First-principles data

[r2SCAN meta-GGA] La-Ir-Ga compound La3Ir3Ga2 (space group Cmcm, no. 63): V/N = 22 Å^3/atom
[r2SCAN meta-GGA] W-Pt compound WPt5 (space group Cmmm, no. 65), (100) face, 7.8 Å thick: γ_surf = 2.2 J/m²
[HSE06 hybrid DFT] titanium platinum nickel silicide Ti3Pt2NiSi3 (space group P3m1, no. 156), (11-20) face, 8.1 Å thick: VBM depth below vacuum = 4.2 eV
[HSE06 hybrid DFT] Y-Ni-Sn compound Y2Ni2Sn (space group Immm, no. 71), (010) face, 11.1 Å thick: calculated Eg = 0.0 eV
[r2SCAN meta-GGA] rubidium potassium manganese fluoride RbKMnF6 (space group F-43m, no. 216), neutral Va_K defect, cell size N_atoms = 36: total magnetic moment per cell = 11 μ_B, largest local magnetic moment (spin contribution) = 2.396 μ_B
[PBEsol+D3] AgBi2Se3Cl (space group P21/m), S substituting for Cl, 1 in 4 (remark: doubtful: it includes the strain energy of another functional's geometry): substitution energy E_sub = 1.8 eV
[r2SCAN+SOC] barium magnesium palladium antimonide Ba2MgPd4Sb3 (space group P-4m2, no. 115), neutral B_i defect, cell size N_atoms = 30: mean density of states in a window of roughly ±0.4 eV centred on EF = 0.391 states/eV per atom
[r2SCAN meta-GGA] vanadium molybdenum oxide V2MoO6 (space group P42/mnm, no. 136), (100) face, 9.3 Å thick: work function = 5.9 eV
[HSE06+D3(BJ)] W3ReSe4Te4 (space group Imm2, no. 44): heat of formation = -0.3 eV/atom
[MACE-MPA-0 (machine-learned potential)] Y2CoNiB2N2 (space group P-4m2), neutral Y vacancy, 32-atom cell, from the pure elements: formation energy E_f = 4.3 eV
[HSE06 hybrid DFT] barium hafnium niobium oxide Ba2HfNbO6 (space group I4/mmm, no. 139), F_O defect, 1/18 substitution (remark: doubtful: the cell isn't fully relaxed): mean density of states in a window of roughly ±0.4 eV centred on EF = 0.243 states/eV per atom
[vdW-DF3-opt1] TiMoSi2C4 (space group P3m1), neutral C-on-Si antisite (site 2 of 2), 32-atom cell, from the pure elements: formation energy E_f = 4.0 eV
[PET-MAD-S 1.6 (machine-learned potential)] Mg-Zn-Al compound MgZn2Al2 (space group I4/mmm, no. 139): lowest ω_opt(Γ) (< 0 if imaginary) = 110.0 1/cm
[HSE06 hybrid DFT] (010)-oriented PtSbSe surface (space group Pmn21, no. 31), 5.2 Å thick: calculated Eg = 0.0 eV
[PBEsol+DMFT] Cr3CoTe8 (space group C2/m), sheet, 2 layers: calculated Eg = 0.0 eV
[r2SCAN meta-GGA] strontium silver germanide Sr2AgGe2 (space group C2/m, no. 12), neutral Va_Ag defect, 30-atom simulation cell, with respect to the elemental phases (remark: doubtful: it includes the strain energy of another functional's geometry): formation energy E_f = 0.8 eV
[r2SCAN meta-GGA] Pd-Ni compound Pd7Ni5 (space group C2/m, no. 12), (100) face, 10.9 Å thick: γ_surf = 1.8 J/m²
[MACE-MPA-0+D3(BJ) (machine-learned potential)] (010)-oriented ordered Hg0.2Zn0.8Te surface (space group Imm2, no. 44), 10.9 Å thick: γ_surf = 0.4 J/m²
[HSE06 hybrid DFT] (11-20)-oriented ordered W0.5Mo0.5Ge surface (space group P-6m2, no. 187), 9.5 Å thick (remark: doubtful: it includes the strain energy of another functional's geometry): γ_surf = 2.3 J/m²
[v2-sregTM] Hf3TaSe8, neutral Ta-on-Hf antisite (site 2 of 2) in a sheet, 36-atom cell: mean density of states in a window of roughly ±0.4 eV centred on EF = 0.293 states/eV per atom
[PET-OMAD-S+D3(BJ) (machine-learned potential)] beryllium copper gallium selenide BeCuGaSe3 (space group Cm, no. 8): V/N = 19 Å^3/atom
[DFT (PBEsol)] Nb-Cr-Fe compound Nb2CrFe3 (space group R-3m, no. 166), Cu_Cr defect, 1/4 substitution: a-axis lattice constant = 4.781 Å, length of lattice vector c = 11.53 Å, average distance from the dopant site to its 6 nearest neighbors = 2.413 Å, change in average atomic volume = 0.867 %
[DFT (PBEsol)] francium scandium selenide FrScSe2 (space group P63/mmc, no. 194), (11-20) face, 4.0 Å thick: γ_surf = 0.2 J/m²
[DFT (PBEsol)] yttrium hafnium phosphide YHfP2 (space group R-3m, no. 166), (11-20) face, 7.6 Å thick: mean density of states in a window of roughly ±0.2 eV centred on EF = 0.418 states/eV per atom